First-principles data

monoclinic Zr6N5(131) surface in C2/m by r2SCAN (remark: on (131), with the saddle 0.53 eV below the gas) -> DFT-r2SCAN reaction barrier for H2O dissociation starting from the free molecule and clean surface 0.00 eV
L12 Pd3Sn(211) surface by r2SCAN (remark: on (211), nearest to Pd) -> DFT-r2SCAN reaction barrier for H2O dissociation starting from the free molecule and clean surface 0.59 eV, r2SCAN activation energy for dissociation of adsorbed H2O 1.06 eV, TS energy for H2O bond scission calculated with the r2SCAN meta-GGA 0.59 eV, r2SCAN dissociative adsorption energy of H2O (adjacent fragments) -0.52 eV
TiVB4 in P6/mmm, (10-12) surface by r2SCAN (remark: on (10−12), with the saddle 0.13 eV below the gas) -> DFT-r2SCAN reaction barrier for H2O dissociation starting from the free molecule and clean surface 0.00 eV
monoclinic Na3SnSb3(001) surface in Cm by r2SCAN (remark: on the second side of (001), with the saddle 0.03 eV below the gas) -> DFT-r2SCAN reaction barrier for H2O dissociation starting from the free molecule and clean surface 0.00 eV
NbRuB in Pmma, (311) surface by r2SCAN (remark: on (311), with the saddle 0.78 eV below the gas) -> DFT-r2SCAN reaction barrier for H2O dissociation starting from the free molecule and clean surface 0.00 eV
tetragonal LiRu2B2(100) surface in P4/mbm by r2SCAN (remark: on (100), with the saddle 0.10 eV below the gas) -> DFT-r2SCAN reaction barrier for H2O dissociation starting from the free molecule and clean surface 0.00 eV
tetragonal Mn2B(110) surface in I4/mcm by r2SCAN (remark: on the second side of (110)) -> DFT-r2SCAN reaction barrier for H2O dissociation starting from the free molecule and clean surface 0.00 eV
cubic Nb6InBi(211) surface in Pm-3 by r2SCAN (remark: on (211), with the saddle 0.60 eV below the gas) -> DFT-r2SCAN reaction barrier for H2O dissociation starting from the free molecule and clean surface 0.00 eV
Zr4AlN2 in Cmcm, (130) surface by r2SCAN (remark: on (130), with the saddle 0.60 eV below the gas) -> DFT-r2SCAN reaction barrier for H2O dissociation starting from the free molecule and clean surface 0.00 eV
orthorhombic Hf2TiN(103) surface in Immm by r2SCAN (remark: on (103), with the saddle 0.69 eV below the gas) -> DFT-r2SCAN reaction barrier for H2O dissociation starting from the free molecule and clean surface 0.00 eV
orthorhombic ZrPtZn(001) surface in Cmcm by r2SCAN (remark: on (001), with the saddle 0.62 eV below the gas) -> DFT-r2SCAN reaction barrier for H2O dissociation starting from the free molecule and clean surface 0.00 eV
cubic LiCu2(111) surface in Fd-3m by r2SCAN (remark: on (111), with the saddle 0.27 eV below the gas) -> DFT-r2SCAN reaction barrier for H2O dissociation starting from the free molecule and clean surface 0.00 eV